Computed values

Crystal, Symmetry, Method, Result
Sn2PdTi6, P-62m, r2SCAN meta-GGA, average Bader volume of Ti 13.4 Å³; average Bader volume of Pd 25.8 Å³; average Bader volume of Sn 29.0 Å³
Fr3Br2Cl, P-3m1, r2SCAN+rVV10, average Bader volume of Fr 45.9 Å³; average Bader volume of Br 48.2 Å³; average Bader volume of Cl 40.0 Å³
MnNiCa2O6, P312, r2SCAN+U, average Bader volume of Ca 12.1 Å³; average Bader volume of Ni 6.8 Å³; average Bader volume of Mn 6.6 Å³; average Bader volume of O 14.4 Å³
SrPd4SbP2, P4/mmm, r2SCAN meta-GGA, average Bader volume of Sr 16.6 Å³; average Bader volume of Pd 18.8 Å³; average Bader volume of Sb 19.4 Å³; average Bader volume of P 17.9 Å³
PbRa2Se3, Immm, r2SCAN+rVV10, average Bader volume of Ra 32.2 Å³; average Bader volume of Pb 28.8 Å³; average Bader volume of Se 40.5 Å³
NpPa6N12, R-3, r2SCAN meta-GGA, average Bader volume of Pa 16.4 Å³; average Bader volume of Np 15.2 Å³; average Bader volume of N 13.4 Å³
Zn2Pt2NiCoTi2, P-4m2, r2SCAN meta-GGA, average Bader volume of Ti 9.2 Å³; average Bader volume of Co 13.2 Å³; average Bader volume of Ni 13.4 Å³; average Bader volume of Pt 21.1 Å³; average Bader volume of Zn 11.4 Å³
Hf2AgAu, Pmma, r2SCAN meta-GGA, average Bader volume of Hf 17.5 Å³; average Bader volume of Ag 19.5 Å³; average Bader volume of Au 22.7 Å³